DFT results

Zr2NbAg (P4/mmm), (110) surface, 4.8 Å film; LDA; WF: 3.60 eV
TbRh2Ge2 (I4/mmm), (100) surface, 8.2 Å film; HSE06; WF: 4.10 eV
CuZn3Mg2Sr2Si4 (#8); HSE06; computed band gap: 0.00 eV
columbite-type stannic oxide; PBEsol; ΔH_f: -1.73 eV per atom [expt.: SnO2 (cassiterite, P42/mnm): formation enthalpy -581 kJ/mol (298 K)]
Ag3SiTe4 (I-42m), (100) surface, 15.4 Å film; TM; WF: 4.45 eV
AlRbPH (#186), (11-20) slab, 4.0 Å slab; HSE03; electron affinity: 1.17 eV
GaHgZnAgS2Se2 (#8); SevenNet-0 (machine-learned potential); incompressibility: 46 GPa
HgZn3Cu2B2Se8 (#5); WC; electron effective mass: 0.08 mₑ
AlCu4 (#87); r2SCAN; ΔH_f: -0.16 eV per atom
AgPt2Y5 (#140), neutral Pt vacancy (V_Pt), supercell of 32 atoms; HSE06; DOS within ~0.4 eV of E_F: 0.853 states/eV per atom
CaSr2BN3 (#123), (110) slab, 13.0 Å slab; r2SCAN+SOC; electron affinity: 1.35 eV
ZnAgCuSr2 (#8); PBEsol; mass per unit volume: 5.581 g/cc; ⟨d_NN⟩: 2.848 Å; average distance from Cu to its 3 nearest neighbors: 2.628 Å; average distance from Ag to its 3 nearest neighbors: 2.725 Å
PtV4 (#166), (10-11) slab, 3.5 Å slab; r2SCAN; ⟨d_NN⟩: 2.122 Å; geometric slab thickness excluding atomic radii: 2.240 Å; shortest interatomic distance: 2.017 Å
Sn2Ag5Pd (#156), Li replacing Ag (Li_Ag) (site 3 of 5), 5% Li doping; HISS; DOS within ~0.4 eV of E_F: 0.272 states/eV per atom
Li2MgSiS4 (#121); PBEsol (remark: doubtful); electron effective mass: 0.53 mₑ
Mo2WTaC4 (#156), P replacing C (P_C) (next to 3 Ta and 3 W), 1-in-16 replacement; LDA; DOS within ~0.4 eV of E_F: 0.329 states/eV per atom
HfV2O7 (hafnium vanadate) (#205), Cd replacing vanadium (Cd_V), 1-in-8 replacement; PBEsol; net spin magnetisation per cell: 3 μ_B; maximum site-projected spin moment: 0.597 μ_B
L12 TiPt3 (Pm-3m), Zr substituting for Pt, 8.33% Zr; r2SCAN; unit-cell parameter a: 3.958 Å; mean distance between the dopant and its 12 nearest neighbours: 2.836 Å; per-atom volume change ΔV/V_0: 2.907 %
InCs2Cl5 (#123), Se replacing Cl (Se_Cl) (6-fold site), 1-in-20 replacement; HSE06; computed largest eigenvalue gap in the neighborhood of the Fermi level: 1.867 eV; computed HOMO-LUMO energy gap ΔE_HL: 1.532 eV; net spin magnetisation per cell: 1 μ_B; maximum site-projected spin moment: 0.531 μ_B
La4Sr (#139), Eu replacing Sr (Eu_Sr), 1-in-5 replacement; HSE06 (remark: doubtful: the cells may be in different spin or electronic states, so their differences needn't come from the stated change); DOS within ~0.4 eV of E_F: 1.045 states/eV per atom
MoTi2Ge6 (#21); HSE06; DOS within ~0.2 eV of E_F: 0.247 states/eV per atom
PtRu3 (#194), Mn replacing Ru (Mn_Ru), 8.33% Mn doping; PBEsol+DMFT; max. long-lived d moment (PM state): 2.616 μ_B; max. d-shell μ_inst: 3.115 μ_B
Ga3AuSc4 (#123), Pt replacing Au (Pt_Au), 1-in-4 replacement; HSE06; substitution energy: -1.17 eV
Pt2Rh2Ti3 (#12), (001) slab, 6.3 Å slab; BLYP; DOS within ~0.2 eV of E_F: 0.839 states/eV per atom